Computed values

[r2SCAN+rVV10] Zn2SbBF4 (Pna21): total magnetic moment per atom = 0.0 Bohr magnetons per atom
[r2SCAN] KPdGe (P4/nmm): total magnetic moment per atom = 0.0 Bohr magnetons per atom
[r2SCAN] Li3NbO4 (I-42m): total magnetic moment per atom = 0.0 Bohr magnetons per atom
[r2SCAN+rVV10] Sb4S5I2 (C2): total magnetic moment per atom = 0.0 Bohr magnetons per atom
[r2SCAN+rVV10] Ni2SbTe2 (R-3m): total magnetic moment per atom = 0.0 Bohr magnetons per atom
[HSE06+D3] CuI-V: total magnetic moment per atom = 0.0 Bohr magnetons per atom
[r2SCAN+rVV10] NaGa5Ge (P4/nmm): total magnetic moment per atom = 0.0 Bohr magnetons per atom
[PBEsol] Zr2MoTc3 (R-3m): total magnetic moment per atom = 0.0 Bohr magnetons per atom
[r2SCAN] NaTe (P63/mmc): total magnetic moment per atom = 0.0 Bohr magnetons per atom
[r2SCAN] K4Ba2Sb2O (I4/mmm): total magnetic moment per atom = 0.0 Bohr magnetons per atom
[r2SCAN] OsSn2 (I4/mcm): total magnetic moment per atom = 0.0 Bohr magnetons per atom
[r2SCAN] Mg(ClO2)2 (C2): total magnetic moment per atom = 0.0 Bohr magnetons per atom
[PBEsol] Cs2PdCl4F (I4/mmm): total magnetic moment per atom = 0.0 Bohr magnetons per atom
[HSE06] orthorhombic CaCl2 (Pnnm): total magnetic moment per atom = 0.0 Bohr magnetons per atom
[r2SCAN] MgTa2O3N2 (C2/m): total magnetic moment per atom = 0.0 Bohr magnetons per atom
[r2SCAN+D4] TeI2Br (P-421m): total magnetic moment per atom = 0.0 Bohr magnetons per atom